When holes in Sr3P4 in Fdd2, orthorhombic is calculated with r²SCAN + spin-orbit coupling (remark: The undoped crystal's own electrons and holes change the coefficient by 10 μV/K or more up to 10¹⁸ per cm³ at 900 K, and the second set's often at heavier doping and lower temperature too. Those values hang on the gap, and on giving electrons and holes the same relaxation time. r2SCAN usually makes a gap too narrow. HSE06 gives these bands a gap of 1.49 eV), the Seebeck coefficient at 600 K (doping 1e+18 per cm³) is 743 μV/K, the Seebeck coefficient at 600 K (doping 1e+19 per cm³) is 545 μV/K, the Seebeck coefficient at 600 K (doping 1e+20 per cm³) is 346 μV/K and the Seebeck coefficient at 600 K (doping 1e+21 per cm³) is 147 μV/K. We ran r²SCAN + spin-orbit coupling on holes in CsSbF6 in R-3 (remark: The holes are so heavy that they may hop rather than move in bands, which the calculation assumes) and found that its Seebeck coefficient at 600 K (doping 1e+18 per cm³) is 926 μV/K, its Seebeck coefficient at 600 K (doping 1e+19 per cm³) is 728 μV/K, its Seebeck coefficient at 600 K (doping 1e+20 per cm³) is 529 μV/K and its Seebeck coefficient at 600 K (doping 1e+21 per cm³) is 331 μV/K. We ran r²SCAN + spin-orbit coupling on electrons in BaSr3Si2 in Pmc2_1, orthorhombic (remark: The undoped crystal's own electrons and holes change the coefficient by 10 μV/K or more up to 10¹⁸ per cm³ at 600 K and up to 10¹⁹ at 900 K, and the second set's often at heavier doping and lower temperature too. Those values hang on the gap, and on giving electrons and holes the same relaxation time. r2SCAN usually makes a gap too narrow. HSE06 gives these bands a gap of 0.56 eV) and found that its Seebeck coefficient at 600 K (doping 1e+18 per cm³) is -248 μV/K, its Seebeck coefficient at 600 K (doping 1e+19 per cm³) is -234 μV/K and its Seebeck coefficient at 600 K (doping 1e+20 per cm³) is -95 μV/K. We ran r²SCAN + spin-orbit coupling on holes in IrSe2 in Pnma (remark: The undoped crystal's own electrons and holes change the coefficient by 10 μV/K or more up to 10²¹ per cm³ at 300 K, up to 10²¹ at 600 K and up to 10²¹ at 900 K, and the second set's often at heavier doping and lower temperature too. Those values hang on the overlap, and on giving electrons and holes the same relaxation time. r2SCAN can close a real gap. HSE06 gives these bands no gap) and found that its Seebeck coefficient at 600 K (doping 1e+18 per cm³) is 18 μV/K, its Seebeck coefficient at 600 K (doping 1e+19 per cm³) is 18 μV/K, its Seebeck coefficient at 600 K (doping 1e+20 per cm³) is 21 μV/K and its Seebeck coefficient at 600 K (doping 1e+21 per cm³) is 35 μV/K. When electrons in IrF3 in R-3c is calculated with HSE06 + spin-orbit coupling, the Seebeck coefficient at 600 K (doping 1e+18 per cm³) is -836 μV/K, the Seebeck coefficient at 600 K (doping 1e+19 per cm³) is -638 μV/K, the Seebeck coefficient at 600 K (doping 1e+20 per cm³) is -440 μV/K and the Seebeck coefficient at 600 K (doping 1e+21 per cm³) is -244 μV/K. We ran r²SCAN + spin-orbit coupling on electrons in BaCl2·2H2O in P21/c and found that its Seebeck coefficient at 600 K (doping 1e+18 per cm³) is -470 μV/K, its Seebeck coefficient at 600 K (doping 1e+19 per cm³) is -276 μV/K and its Seebeck coefficient at 600 K (doping 1e+20 per cm³) is -108 μV/K. When electrons in calcium magnesium orthosilicate olivine is calculated with HSE06 + spin-orbit coupling, the Seebeck coefficient at 600 K (doping 1e+18 per cm³) is -483 μV/K, the Seebeck coefficient at 600 K (doping 1e+19 per cm³) is -288 μV/K and the Seebeck coefficient at 600 K (doping 1e+20 per cm³) is -117 μV/K. When electrons in CaSn(PO4)2 in C2/m, monoclinic is calculated with r²SCAN + spin-orbit coupling, the Seebeck coefficient at 600 K (doping 1e+18 per cm³) is -540 μV/K, the Seebeck coefficient at 600 K (doping 1e+19 per cm³) is -343 μV/K, the Seebeck coefficient at 600 K (doping 1e+20 per cm³) is -162 μV/K and the Seebeck coefficient at 600 K (doping 1e+21 per cm³) is -59 μV/K.